Simulation summary

With DFT (LDA), we obtain for the point defect Te<sub>Br</sub> in HgBrI in P-4m2, tetragonal (doped with 25% tellurium) (remark: doubtful: the moment doesn't fit the electron count, so bands are partly filled on this k-mesh) a net magnetic moment of the simulation cell (spin only) of 0.787 μB and a maximum spin magnetic moment on a single atom of 0.240 μB.
With LAK, we obtain for the point defect Sb<sub>S</sub> in a sheet of HfS<sub>2</sub> (doped with 12.5% antimony) (remark: doubtful: the moment doesn't fit the electron count, so bands are partly filled on this k-mesh) a net magnetic moment of the simulation cell (spin only) of 0.840 μB and a maximum spin magnetic moment on a single atom of 0.222 μB.
Calculations on the point defect As<sub>Se</sub> (next to 3 Co and 1 Cu) in CuCo<sub>4</sub>AlSe<sub>8</sub> in F-43m, cubic (doped with 6.25% arsenic) with DFT (LDA) (remark: doubtful: the moment doesn't fit the electron count, so bands are partly filled on this k-mesh) yield a net magnetic moment of the simulation cell (spin only) of 0.584 μB and a maximum spin magnetic moment on a single atom of 0.091 μB.
With DFT (LDA), we obtain for the point defect Zn<sub>Al</sub> (site 3 of 3) in ordered Ga<sub>0.25</sub>Al<sub>0.75</sub>N in Pm, monoclinic (sublattice concentration 1/12) (remark: doubtful: the moment doesn't fit the electron count, so bands are partly filled on this k-mesh) a net magnetic moment of the simulation cell (spin only) of 0.802 μB and a maximum spin magnetic moment on a single atom of 0.220 μB.
With DFT (LDA), we obtain for the point defect N<sub>O</sub> (next to 2 Si and 1 Sn) in ordered Sn<sub>0.25</sub>Si<sub>0.75</sub>O<sub>2</sub> in Cmmm, orthorhombic (doped with 12.5% nitrogen) a net magnetic moment of the simulation cell (spin only) of 1 μB.
Calculations on the point defect Fe<sub>Al</sub> (site 2 of 2) in Al<sub>3</sub>BN<sub>4</sub> in Cmc2<sub>1</sub>, orthorhombic (sublattice concentration 1/18) with DFT-r2SCAN yield a net magnetic moment of the simulation cell (spin only) of 5 μB and a maximum spin magnetic moment on a single atom of 3.467 μB.
With DFT-PBE, we obtain for a neutral As interstitial in Al4As3P in P-43m (64-atom cell) a net magnetic moment of the simulation cell (spin only) of 1 μB and a maximum spin magnetic moment on a single atom of 0.227 μB.
With DFT-PBEsol, we obtain for the point defect Cl<sub>Se</sub> in 2H-WSe<sub>2</sub> (sublattice concentration 1/16) (remark: doubtful: the cell may not be fully relaxed) a net magnetic moment of the simulation cell (spin only) of 0.203 μB and a maximum spin magnetic moment on a single atom of 0.044 μB.